the reaction HCl* → Cl* + H* on Ru/Si-terminated CsCl-type RuSi(110) precovered with 8.2 Cl per nm² (0.97 nm² cell) was studied in rev-vdW-DF2 (remark: this method missed its lab check on clean surfaces' barriers; the layer has a lower arrangement that the search missed; the surface itself rearranges; the layer rearranges into a higher form than its reference, and a lower one may exist; the search may have missed a lower arrangement of the layer), where its transition-state level on the energy profile, with the gas-phase reactant as zero equals 0.37 eV.

HCHO(ads) → CH₂(ads) + O(ads) on Ru(0001) at a CH₂CHCHCH₂ precoverage of 2.0 nm⁻² (1.02 nm² of surface per periodic cell) was studied in r2SCAN+rVV10//rev-vdW-DF2 (remark: the same calculation in rev-vdW-DF2 missed its lab check on clean surfaces' barriers; any barrier to entering the layer is left out), where its transition-state level on the energy profile, with the gas-phase reactant as zero equals -0.69 eV.